r²SCAN gives Cu2Mg5Sr in Immm a reflectance at 450 nm of 72 %, a reflectance at 550 nm of 75 %, a reflectance at 633 nm of 76 % and a reflectance at 650 nm of 76 %. r²SCAN predicts that ScMgIr in P-62m has a reflectance at 450 nm of 54 %, a reflectance at 550 nm of 54 %, a reflectance at 633 nm of 58 % and a reflectance at 650 nm of 57 %.